PdBe<sub>12</sub> (I4/mmm), cell and coordinates from the r²SCAN meta-GGA by r2SCAN+SOC + Boltzmann transport with a constant mean free path (remark: not checked against measurements) => three-axis average of the transverse orbital MR at a field-mean free path product of 100 T nm 1.4 %, three-axis average of the transverse orbital MR at a field-mean free path product of 1000 T nm 45 %, longitudinal orbital MR (three-axis average, field × mean free path = 100 T nm) 0.33 %, longitudinal orbital MR (three-axis average, field × mean free path = 1000 T nm) 7.9 %
O-site H (H_O) in a low-density amorphous InGaZnO<sub>4</sub> model (5.53 g/cm³), H attached to both Zn (1.76 Å) and In (1.82 Å), 2.58 Å from the closest O, charge state q = +1 by r²SCAN (remark: a learned potential made the glass; this method's wavenumbers just missed their lab check) => wavenumber of the stiffest harmonic H mode 1643 cm^-1, Bader charge of H -0.42 e
amorphous oxide of In and Zn in the atomic ratio 1:3, In atom (with a share of the trapped electrons; neighbours O at 2.17, 2.22, 2.26 and 2.49 Å; nearest metal Zn at 3.07 Å; 3.99 Å from the defect) at interstitial H (charge -1; as a hydroxyl; nearest metals Zn at 2.2 Å, In at 2.4 Å, Zn at 2.5 Å, In at 2.6 Å and Zn at 2.6 Å) by r²SCAN (remark: such values missed their lab check, which had only other elements; a learned potential made the glass; it may ionize in a larger cell; metals trap two of the electrons, and in HSE06 such forms are almost never as stable as charge +1; includes a lasting rearrangement of the glass; the sign means little, as η is near 1) => ¹¹⁵In quadrupolar coupling constant C_Q 131 MHz, asymmetry η<sub>Q</sub> of the quadrupole coupling tensor 0.90
alpha-quartz SiO<sub>2</sub>, Ga<sub>Si</sub>, charge +1, spin 1, about C1 symmetry, nucleus: O with 2 Si at 1.59 to 1.64 Å, 2.56 Å from the atom with the most spin by HSE06 (remark: HSE06, which gave the structure, may spread the hole too far) => principal component of A(¹⁷O) with the smallest absolute value 3.32 MHz, ¹⁷O HFC principal value A<sub>ii</sub> (second largest in magnitude) 3.49 MHz, ¹⁷O HFC principal value A<sub>ii</sub> (greatest in magnitude) -9.31 MHz, core-polarization contribution to the ¹⁷O isotropic hyperfine coupling constant 3.43 MHz
MgO (Fm-3m), N<sub>O</sub>-H<sub>i</sub> associate, ground-state structure at each charge state q by DD-r2SCAN (remark: not checked against measurements) => ε(+/0) − E<sub>v</sub> 1.87 eV, rate of change with pressure of E<sub>T</sub> − E<sub>V</sub> for the (+1/0) level -8 meV/GPa, d[E<sub>C</sub> − ε(+1/0)]/dP 72 meV/GPa
wz-GaN with a cation-site B concentration of 4.17%, (0001)-oriented film at 0% biaxial strain, single Ga<sub>46</sub>B<sub>2</sub>N<sub>48</sub> special quasirandom structure by PBEsol (remark: the same calculation in r2SCAN+rVV10 missed its lab check) => high-frequency dielectric constant perpendicular to the c axis 5.83, high-frequency dielectric constant parallel to the c axis 6.02
an O vacancy in amorphous Ga-Zn oxide (Ga:Zn = 5:1), 174-atom sample no. 3, Fermi level at the conduction band minimum, against ½O2 by DD-PBE0 (remark: a learned potential made the glass; not checked against measurements; corrected for the glass's own relaxation) => E<sub>f</sub> + E<sub>m</sub> (lowest formation energy, long-range migration barrier), q = +2 5.89 eV
wurtzite AlN co-doped with Zn (8.33% of cation sites) and Si (8.33% of cation sites), Al<sub>40</sub>Zn<sub>4</sub>Si<sub>4</sub>N<sub>48</sub> SQS (one configuration), (0001) film strained biaxially by -3%, homogeneous +P to -P or reverse switching through the layered hexagonal structure by PBEsol (remark: not checked against measurements) => transition-state energy for polarization switching, relative to the initial polar state 650.9 meV per formula unit, ΔE between final and initial polarization states, E<sub>final</sub> − E<sub>initial</sub>, with dopants kept on their original sites 0.7 meV per formula unit, switched charge density along c divided by two (P<sub>s</sub>) 150.5 μC cm⁻²
amorphous 1:1:2 indium-gallium-zinc oxide, O atom (bonded to 2 In and 2 Ga; 2.79 Å from the defect) at an O vacancy (charge 0; the missing O was bonded to 1 Ga and 3 Zn; nearest metals Ga at 1.4 Å, Zn at 1.7 Å, Zn at 2.0 Å, Zn at 2.2 Å and In at 2.9 Å) by LAK on r2SCAN geometries (remark: such values missed their lab check; a learned potential made the glass) => electric quadrupole coupling constant C_Q of the O-17 nucleus -1.23 MHz
interstitial In in amorphous Ru<sub>50</sub>Ta<sub>50</sub>, initially placed in the largest voids and relaxed, averaged over sites by PBEsol on r2SCAN geometries (remark: the same calculation in r2SCAN missed its lab check; a learned potential made the glass; some hops don't start from their lowest state; single hops understate the barrier to diffusion) => activation energy of the lowest-barrier elementary jump 1.66 eV
amorphous SiO<sub>2</sub> network averaging 1/6 OH group per Si atom (model stoichiometry Si<sub>36</sub>O<sub>75</sub>H<sub>6</sub>), reaction Si-OH + HF → Si-F + H2O of one molecule with one Si-OH bond, at a representative 1.61 Å Si–O bond, with the attacked Si coordinated by 4 O, and the leaving O by 1 H and 1 Si at 127° to that bond by r2SCAN+rVV10 (remark: not checked against measurements; the glass is a bond-switching model) => insertion energy of the intact molecule from the gas phase to a site beside the bond in the empty glass -0.55 eV
amorphous 5:1:6 indium-gallium-zinc oxide, In atom (neighbours O at 2.08, 2.11, 2.14, 2.17 and 2.20 Å; nearest metal Zn at 3.06 Å; 4.86 Å from the defect) at an O vacancy holding one H (charge 0; as H on metal; the missing O was bonded to 2 In and 2 Zn; nearest metals In at 2.0 Å, Zn at 2.0 Å, In at 2.2 Å, Zn at 2.7 Å and Ga at 3.6 Å) by LAK on r2SCAN geometries (remark: a learned potential made the glass; this form is never the stable one in HSE06) => atomic s spin population ρ<sub>s</sub> in the PAW sphere 0.001 electrons, α minus β p-electron population in the atom's PAW sphere 0.001 electrons, d contribution to the atomic spin moment inside the PAW sphere 0.000 electrons